We ran PBE+D3(BJ) on NaGaBr4 [Cmcm] and found that its mean electron mass is 0.54 m_e. We ran PBE+D3(BJ) on ScB7N8 [Cm] (uniaxially strained by +3% along [010], zero transverse strain) and found that its mean electron mass is 1.15 m_e. When Ti2N2O [Cmc21] is calculated with DFT-r2SCAN, the mean electron mass is 0.91 m_e. We ran PBE+U on Pb2HfTiO6 [Pmm2] and found that its mean electron mass is 0.32 m_e. We ran DFT-PBE on Ta3VO10 [Pm] (at the lattice parameters of Ta3NbO10) (remark: doubtful) and found that its mean electron mass is 0.95 m_e. We ran DFT-PBEsol on Sc3InN4 [C2/m] (ε_biax = -1.5% in the (001) plane, all other strains zero) and found that its mean electron mass is 0.34 m_e. When Al2AsSb [P3m1] is calculated with DFT-PBEsol (remark: doubtful: the gap is so narrow that the bands may be inverted), the mean electron mass is 0.08 m_e. We ran DFT-PBEsol on Sc2AsPO8 [I-4m2] (biaxial ε∥ = +1.5%, (001) plane) (remark: doubtful) and found that its mean electron mass is 0.90 m_e. When PbCdS2 [Cm] is calculated with DFT-PBE, the mean electron mass is 0.66 m_e. We ran DFT-r2SCAN on GeBi4Te7 [P-3m1] (at p = 1 GPa) and found that its mean electron mass is 0.10 m_e. When GeBi4Te7 (P-3m1) is measured, the electron mass is 0.27 m_e (298 K, conductivity mass, strongly degenerate n-type, plasma-edge reflectivity). We ran PW91 on Na3Li3CdBr8 [C2/m] (+0.75% biaxial strain in the (100) plane) and found that its mean electron mass is 0.40 m_e. We ran DFT (LDA) on a 2D sheet of In2SeS (uniaxial strain εyy = +2%, y in-plane and ⊥ shortest lattice vector) and found that its mean electron mass is 0.19 m_e.